Calculated properties

DFT (r2SCAN) predicts that Se-decorated O vacancy near the interface of amorphous SiO₂ on amorphous InGaZnO₄ (1.3 Å from interface 1 on the amorphous InGaZnO₄ side) (remark: one site in one model; a lower structure may be missing; includes a wider rearrangement of the stack; not checked against measurements) has an energy released on binding a free Se atom, with the defect in charge state +2 both before and after of 1.70 eV and an energy released on binding a free Se atom, with the Fermi level at the conduction-band minimum of amorphous InGaZnO₄ of 2.68 eV.